## TaSi2 in P6_222, S_i defect, most stable site, S takes a site of Si and pushes that atom out, S next to 3 Si and 4 Ta, host Si displaced off the lattice sites
r2SCAN results
nearest S–Si separation: 2.14 angstrom
nearest S–Ta separation: 2.44 angstrom
distance from S to the nearest ideal Si lattice site (vacant): 0.67 angstrom